| formula | symmetry | system | theory | remark | top zone-centre optical mode [1/cm] |
|---|---|---|---|---|---|
| rhombohedral CSbO3 | R-3m, rhombohedral | - | HSE06+D3 | without LO-TO splitting | 1560 |
| rhombohedral YAuTe2 | R-3m, rhombohedral | - | DFT (PBEsol) | without LO-TO splitting | 213 |
| orthorhombic CoPtNi | Imm2, orthorhombic | - | r2SCAN meta-GGA | without LO-TO splitting | 225 |
| Ta2CN | P3m1 | -1% biaxial strain in the (0001) plane | DFT (PBEsol) | without LO-TO splitting | 700 |